Ti segregated to the Σ11 (113)[1-10] symmetric tilt GB in face-centred cubic Ir, substituting for Ir, 8.16 solute atoms per nm² by r²SCAN (remark: the solute's site lies off the boundary plane) => nearest-neighbor Ti-Ir distance (shortest) 2.63 Å, shortest Ti–Ti interatomic distance 2.72 Å, titanium solute charge by Bader partitioning 1.50 e, change in grain boundary normal expansion with respect to the clean boundary 0.03 Å